DFT results

second transition state in the aqueous cleavage of the Zr-O bond of ZrF3-OSi(OH)3 (a cluster model of a silicate of Zr) by HF2⁻, 3 further explicit waters, etchant at 1 mol/L, a path on which the metal first binds the new group; at this point: Zr-F forms and H transfer | B3LYP-D4/C-PCM | Zr-O bond distance (bond to the leaving group) 2.044 angstrom | imaginary frequency (absolute value) 91 cm-1 | d(Zr–F) of the forming bond 2.812 angstrom | angle between the forming bond and the leaving-group bond 76 deg
substitutional F on the Se site in a freestanding puckered SnSe monolayer | rev-vdW-DF2 (remark: a carrier spreads over the cell; its spin or shape changed in this method; not checked against measurements) | zero-charge defect formation energy, reservoirs F$_{2}$ gas and elemental solid Se -1.67 eV
Ta (P4$_{2}$/mnm), interstitial hydrogen ($\mathrm{H_{i}}$), most favorable position, H 4-fold coordinated by Ta | r²SCAN (remark: rough, from a coarse k-mesh) | relaxation volume 2.1 Å^3
α-quartz SiO2 (P3221), C on Si's site next to Mg on Si's site, in its lowest form at each charge | HSE06 (remark: depends on the cell's size; not checked against measurements) | lowest eigenvalue of the elastic dipole tensor in charge state 0 (positive for lattice expansion) -17.3 eV | median of the three elastic dipole tensor eigenvalues for the defect with charge 0 (positive when the crystal tends to expand) 4.6 eV | largest principal value of the elastic dipole tensor in charge state 0 (positive for lattice expansion) 9.1 eV